Calculated properties

crystal & space group & case & method & theoretical energy band gap [eV] \\
\hline
rhombohedral Al$_3$RhS$_6$ & R-3 & +1.6% uniaxial strain along [0001], other dimensions held & hybrid DFT (HSE06) & 2.01 \\
cubic Ni$_3$W & Pm-3m & - & PBEsol+DMFT & 0.00 \\